[DFT (r2SCAN)] Ag2CuSn (space group P21/m), (010) surface, 4.5 Å film: surface energy σ = 0.78 J m⁻²
[DFT-LDA] W (space group Im-3m), (111) surface, 12.9 Å film: surface energy σ = 4.05 J m⁻²; vs expt.: W (Im-3m): mean surface energy 2.9 J/m² (crystal-vapor)
[DFT (PBE)] rutile O2V (space group P42/mnm), (001) slab, film thickness 7.1 Å: surface energy σ = 1.22 J m⁻²
[DFT (PBE)] AlCu (space group R-3m), (11-20) slab, film thickness 9.6 Å (remark: doubtful: it includes the strain energy of another functional's geometry): surface energy σ = 1.09 J m⁻²